[rev-vdW-DF2] NiPSe3 [R-3], sheet, 2 layers (remark: not the ground state): total magnetic moment per atom = 0.20 μB per atom
[DFT (r2SCAN)] tetragonal Cd2HgS2Te [I-4m2, tetragonal], Au atom occupying a Cd lattice site, substitution level 1/10: a-axis lattice constant = 4.297 Å, c = 18.44 Å, mean dopant–neighbour distance over the 4 closest atoms = 2.609 Å, volume change per atom = -0.897 %
[DFT (LDA)] orthorhombic TiNb3Si2 [Fmm2, orthorhombic]: density of states within about 0.4 eV of the Fermi energy = 0.711 states/eV per atom
[r2SCAN+D3(BJ)-ATM] triclinic SrV4O10 [P-1, triclinic]: ΔE_f = -2.77 eV atom⁻¹